{"formula": "amorphous Ga-Zn oxide (Ga:Zn = 1:1)", "case": "O atom (of those within 4 Å) whose 1s level changes most at an O vacancy holding one H (charge -1; with two electrons trapped on metals)", "xc": "r2SCAN ΔSCF", "remark": "not checked against measurements; a learned potential made the glass; some sites may ionize in a larger cell; some sites aren't minima in HSE06; some sites include a lasting rearrangement of the glass", "dispersion (1 s.d.) of oxygen 1s core-level shifts among 27 sites [eV]": 0.40}
{"formula": "amorphous In-Ga oxide (In:Ga = 3:1)", "case": "hydroxyl's O at an O vacancy holding two H (charge +2)", "xc": "HSE06 ΔSCF on r2SCAN geometries", "remark": "a learned potential made the glass; some sites include a lasting rearrangement of the glass", "dispersion (1 s.d.) of oxygen 1s core-level shifts among 8 sites [eV]": 0.46}